GGA-PBEsol gives a neutral N interstitial in RuRhAl12 in Amm2 (28-atom cell) a density of states within about 0.4 eV of the Fermi level of 0.289 states/eV per atom. GGA-PBEsol gives a Cr$_\text{Mo}$ center in Hf-Mo-Fe compound Hf$_2$MoFe$_3$ in No. 166 (1 in 4) (remark: not the ground state) a density of states within about 0.4 eV of the Fermi level of 1.085 states/eV per atom, a spin polarisation near the Fermi level of -16.16 %, a net spin moment of the cell of 6.324 μB and a largest spin moment on one atom of 0.738 μB. HSE06 predicts that ordered CoNi$_3$Si$_{0.5}$Ge$_{1.5}$ in No. 6 has a density of states within about 0.4 eV of the Fermi level of 0.335 states/eV per atom. GGA-PBEsol gives Mg2Si in Pnma a density of states within about 0.4 eV of the Fermi level of 0.229 states/eV per atom. HSE06 predicts that a neutral V$_\text{Cu}$ center in SrCu$_4$As$_2$ (strontium copper arsenide) in No. 136 (28-atom cell) has a density of states within about 0.4 eV of the Fermi level of 0.159 states/eV per atom. HSE06 gives a Pt$_\text{Ga}$ center in MAX-phase niobium gallium carbide (1 in 8) a density of states within about 0.4 eV of the Fermi level of 0.304 states/eV per atom. HSE06 gives the La-Hf compound La$_2$Hf in No. 71 a density of states within about 0.4 eV of the Fermi level of 1.154 states/eV per atom. HSE06 gives Ni3Al2AgCu9 in Cm a density of states within about 0.4 eV of the Fermi level of 0.323 states/eV per atom. GGA-PBEsol predicts that a neutral V$_\text{In}$ center (site 1 of 4) in Mg-Y-In compound MgY$_2$In$_9$ in No. 123 (24-atom cell) has a density of states within about 0.4 eV of the Fermi level of 0.442 states/eV per atom. r²SCAN predicts that a neutral V$_\text{Ni}$ center in Ca-Ni-Ga compound CaNi$_2$Ga$_2$ in No. 139 (25-atom cell) has a density of states within about 0.4 eV of the Fermi level of 0.566 states/eV per atom. vdW-DF-cx gives a neutral V$_\text{La}$ center in Ba$_3$MgLa$_3$Se$_8$ (barium magnesium lanthanum selenide) in No. 166 (30-atom cell) a density of states within about 0.4 eV of the Fermi level of 0.112 states/eV per atom. GGA-PBEsol gives a neutral V$_\text{Zr}$ center (13-fold site) in MgZr$_3$Pt$_2$PdIn$_2$ in No. 8 (27-atom cell) a density of states within about 0.4 eV of the Fermi level of 0.604 states/eV per atom. N12-SX predicts that a Hf$_\text{Ti}$ center in L12 titanium trialuminide in No. 221 (1 in 8) has a density of states within about 0.4 eV of the Fermi level of 0.406 states/eV per atom. r²SCAN+SOC predicts that a neutral Nb$_\text{Zr}$ center (site 1 of 2) in Zr$_2$Ti$_2$NbN$_5$ (zirconium titanium niobium nitride) in No. 160 (40-atom cell) (remark: doubtful: the cells may differ in a second way, such as a distortion that only some of them made, so their differences needn't come from the stated change) has a density of states within about 0.4 eV of the Fermi level of 0.376 states/eV per atom. optB88-vdW gives SrMg9Y2 in C2/m a density of states within about 0.4 eV of the Fermi level of 0.768 states/eV per atom. TPSS predicts that ordered Zr$_{0.5}$Ti$_{0.5}$SSe in No. 10 has a density of states within about 0.4 eV of the Fermi level of 0.186 states/eV per atom.